## a-SiO2 with an OH site density of 4.1 sites/nm², tetrakis(ethylmethylamido)hafnium adsorbed on a full inhibitor layer of butylphosphonic acid (bound by BuPO3H2 + OH* → PC4H10O3* + H2O; 3.4 per nm²), 1.45 nm² of surface per supercell
transition-state theory on rev-vdW-DF2//r2SCAN+rVV10 results
remark: not checked against measurements; one patch of a glass that a learned potential made; the slab has a lower form; with estimated vibrations
Arrhenius E_a for molecular desorption at 250 °C: 0.78 eV
log10 of the rate constant for non-dissociative desorption in s⁻¹ at 150 °C: 11.1
log10 of the rate constant for non-dissociative desorption in s⁻¹ at 250 °C: 12.9